Calculated properties

r²SCAN predicts that alpha-magnesium pyrophosphate has a magnetic moment of 0.0 μB per atom.
GGA-PBE predicts that Cu$_4$LaK [P6/mmm, no. 191] has a magnetic moment of 0.0 μB per atom.
r²SCAN+rVV10 predicts that Ni$_3$Co$_5$Th$_8$Yb$_2$ [Pmm2, no. 25] has a magnetic moment of 0.0 μB per atom.
PBE0 gives PtZnF$_6$ [R$\bar{3}$, no. 148] a magnetic moment of 0.0 μB per atom.
r²SCAN+rVV10 gives Al$_2$Li$_2$TeO$_7$ [R32, no. 155] a magnetic moment of 0.0 μB per atom.
r²SCAN predicts that Nd$_2$O$_2$Se (neodymium oxyselenide) [P$\bar{3}$m1, no. 164] (remark: 4f moments left out) has a magnetic moment of 0.0 μB per atom.
r²SCAN predicts that Rh$_2$NiSb$_3$Te$_3$ [P2$_1$2$_1$2$_1$, no. 19] (remark: the magnetic order is undecided) has a magnetic moment of 0.0 μB per atom.
r²SCAN gives Pd$_2$LuCa [P4/mmm, no. 123] a magnetic moment of 0.0 μB per atom.
r²SCAN+rVV10 gives Hf2Bi [I4/mmm] a magnetic moment of 0.0 μB per atom.
r²SCAN gives PtIrHo$_2$ [P4/mmm, no. 123] (remark: 4f moments left out; the magnetic order is undecided) a magnetic moment of 0.0 μB per atom.
r²SCAN+rVV10 predicts that KNiRu2As3 [Immm] has a magnetic moment of 0.0 μB per atom.
GGA-PBEsol predicts that GaPtBa [P2$_1$3, no. 198] has a magnetic moment of 0.0 μB per atom.
GGA-PBE gives ThGa [Pnma] a magnetic moment of 0.0 μB per atom.
r²SCAN gives InMg$_2$Li [Fm$\bar{3}$m, no. 225] a magnetic moment of 0.0 μB per atom.
r²SCAN gives RbBa$_3$N$_3$Te$_3$ [P2$_1$/m, no. 11] a magnetic moment of 0.0 μB per atom.
r²SCAN gives AlOCl (aluminum oxychloride) [Pmmn, no. 59] a magnetic moment of 0.0 μB per atom.
r²SCAN+rVV10 gives antiperovskite InLu$_3$N [Pm$\bar{3}$m, no. 221] a magnetic moment of 0.0 μB per atom.
r²SCAN predicts that LuSF [P4/nmm, no. 129] has a magnetic moment of 0.0 μB per atom.
r²SCAN+rVV10 predicts that SnSrAs$_2$ [R$\bar{3}$m, no. 166] has a magnetic moment of 0.0 μB per atom.
r²SCAN predicts that AcB$_3$O$_6$ [C2/c, no. 15] has a magnetic moment of 0.0 μB per atom.
r²SCAN+U gives NiY$_2$BaO$_5$ [Immm, no. 71] a magnetic moment of 0.0 μB per atom.
r²SCAN+rVV10 gives SrMo2N3 [C2/m] a magnetic moment of 0.0 μB per atom.
GGA-PBE gives Al$_2$Ag$_2$Ba [I4/mmm, no. 139] a magnetic moment of 0.0 μB per atom.
r²SCAN+rVV10 gives Ac$_3$SbSe$_3$ [Cc, no. 9] a magnetic moment of 0.0 μB per atom.